Task: estimate the vdW-DF-cx result for ordered GaTe0.25Se0.75 [P3m1, no. 156].
Answer: mean electron effective mass 0.08 m_e

Q: What does PBE0@PBE give for ordered RbBr0.5Cl0.5 [P4/mmm, no. 123]?
A: The calculated band gap is 6.4 eV.